Computed values

Compound  Space group  Case  Method  Remark  Result
In5Bi2Te  No. 42  neutral Bi-on-Te antisite defect, 32-atom cell  LDA  -  near-Fermi-level density of states (DOS, window half-width ≈ 0.4 eV) 0.443 states/eV per atom
La2Rh3Ge  No. 166  neutral B interstitial defect, 24-atom cell  r2SCAN  -  near-Fermi-level density of states (DOS, window half-width ≈ 0.4 eV) 0.510 states/eV per atom
CuAl2Se4  No. 111  neutral Se vacancy defect, 28-atom cell  MS-PBEl  -  near-Fermi-level density of states (DOS, window half-width ≈ 0.4 eV) 0.461 states/eV per atom
VPtGa  No. 107  neutral Pt-on-Ga antisite defect, 27-atom cell  PBEsol  -  near-Fermi-level density of states (DOS, window half-width ≈ 0.4 eV) 0.631 states/eV per atom
Ba2Ag3PdZn4  No. 21  -  r2SCAN  -  near-Fermi-level density of states (DOS, window half-width ≈ 0.4 eV) 0.436 states/eV per atom; G_VRH 14.59 GPa; E_Hill 40.11 GPa; Poisson's ratio (Voigt–Reuss–Hill average) 0.374; longitudinal wave velocity of the polycrystalline aggregate 3.202 km/s; shear sound speed (polycrystalline) 1.434 km/s
In5As2Sb3  C2/m  neutral Sb-on-In antisite (site 1 of 3), 30-atom cell  LDA  -  near-Fermi-level density of states (DOS, window half-width ≈ 0.4 eV) 0.505 states/eV per atom
CuTiGe  No. 139  Bi-for-Ge substitution, 1 in 18  SG4  -  near-Fermi-level density of states (DOS, window half-width ≈ 0.4 eV) 0.428 states/eV per atom
Ti5Si3  P63/mcm  W substituting for Si, 1 in 12  r²SCAN+D3(BJ)-ATM  -  near-Fermi-level density of states (DOS, window half-width ≈ 0.4 eV) 0.710 states/eV per atom
CaPt2AuO6  C2/m  N substituting for O (3-fold site), 1 in 18  r2SCAN  -  near-Fermi-level density of states (DOS, window half-width ≈ 0.4 eV) 0.209 states/eV per atom
NbNi5  No. 216  neutral Nb vacancy defect, 24-atom cell  r²SCAN+rVV10  -  near-Fermi-level density of states (DOS, window half-width ≈ 0.4 eV) 1.250 states/eV per atom
WPd6Zn  No. 123  Au-for-Pd substitution (next to 8 Pd, 2 W and 2 Zn), 1 in 24  HSE12s  -  near-Fermi-level density of states (DOS, window half-width ≈ 0.4 eV) 0.344 states/eV per atom
EuPt4In  No. 216  Y-for-Eu substitution, 1 in 4  HSE06  -  near-Fermi-level density of states (DOS, window half-width ≈ 0.4 eV) 0.374 states/eV per atom; degree of spin polarisation around EF 16.32 %; total spin moment ms of the cell 20.37 μ_B; highest spin moment of any atom 6.872 μ_B
Cu4GaTe5  Cm  neutral Te vacancy (site 3 of 5), 30-atom cell  LDA  -  near-Fermi-level density of states (DOS, window half-width ≈ 0.4 eV) 0.573 states/eV per atom
Zr4C2NO  No. 65  -  LDA  -  near-Fermi-level density of states (DOS, window half-width ≈ 0.4 eV) 0.290 states/eV per atom
W2MoReS8  No. 44  Ta-for-W substitution, 1 in 4  HSE06  doubtful: the average over energy may be far from the value at the Fermi level itself, and can even change the other way  near-Fermi-level density of states (DOS, window half-width ≈ 0.4 eV) 0.185 states/eV per atom
HfIr2Ga  No. 69  -  SOGGA  -  near-Fermi-level density of states (DOS, window half-width ≈ 0.4 eV) 0.230 states/eV per atom